First-principles data

NbSn2S6 (P-3m1), at 6 GPa | r2SCAN+rVV10 | density of states N(E) averaged over approximately E_F ± 0.2 eV: 0.238 states/eV per atom
hexagonal MoS₂Se₂V (P6̄m2, #187), lattice parameters set to MoReS₂Se₂ values | DFT-r2SCAN | density of states N(E) averaged over approximately E_F ± 0.2 eV: 0.240 states/eV per atom | spin polarisation near the Fermi level: -16.36 % | largest single-site spin moment (m_max): 1.095 μ_B
cubic MoC (Fm-3m), at 3 GPa | RPBE | density of states N(E) averaged over approximately E_F ± 0.2 eV: 0.644 states/eV per atom | ⟨v_F⟩: 5.802 10⁵ m/s
NiCuSn2 (Pnnm) | RPBE | density of states N(E) averaged over approximately E_F ± 0.2 eV: 0.439 states/eV per atom